First-principles data

InVO4 [Cmcm] (at 10 GPa) was studied in PBEsol+DMFT, where its largest lasting moment of a d shell in the paramagnet equals 0.036 μB and its largest instantaneous moment of a d shell equals 1.480 μB.
Al2N2Ti3V [P-3m1, No. 164] (P-3m1 order with 17% unlike pairs) was studied in PBEsol+DMFT, where its largest lasting moment of a d shell in the paramagnet equals 0.326 μB, its largest instantaneous moment of a d shell equals 1.868 μB and its mass enhancement of the quasiparticles equals 1.253.